Calculated properties

| crystal | space group | system | theory | remark | maximum spin magnetic moment on a single atom [μ_B] |
|---|---|---|---|---|---|
| HfTaTi2O8 | Cmmm | - | TPSS | - | 0.416 |
| Co22InB6 | Fm-3m, no. 225 | - | PBE | - | 1.970 |
| CrBr2 | C2/m, no. 12 | at a pressure of 3 GPa | rVV10 | not the ground state | 3.464 |
| Eu3MnAg5 | R-3 | - | PBE+U | - | 6.750 |